First-principles data

Compound	Space group	Functional	Remark	Maximum local moment m_max [μB]	μ0M [T]	Magnitude of the spin polarization at the Fermi level [%]	Energy advantage of parallel spin alignment over the best alternative arrangement [meV per magnetic atom]
monoclinic ScMn3P3	Cm	r2SCAN+rVV10	-	3.82	0.20	3	-100
V3Se5	P63/mmc	r2SCAN+rVV10	the magnetic order is undecided	1.84	0.36	100	2